Hf2N2IBr, ultrathin sheet by PBE (remark: doubtful) => electron affinity 4.36 eV